r2SCAN run on a-InGaZnO4 (cooling rate 3 K/ps), O atom (bonded to 2 Ga and 1 Zn; 2.69 Å from the defect) at an O vacancy (charge +2; the missing O was bonded to 1 In, 1 Ga and 2 Zn; nearest metals Zn at 2.1 Å, Zn at 2.2 Å, Ga at 2.2 Å, In at 2.3 Å and Ga at 2.9 Å) (remark: not checked against measurements; a learned potential made the glass; without the cell's charged background, about 0.2 eV higher per unit of positive charge; with the core hole its sign may differ) finished: initial-state O 1s binding-energy shift (relative to its element's mean in the defect-free film) = -0.07 eV, initial-state O 1s binding-energy shift (relative to the same atom without the defect) = 0.15 eV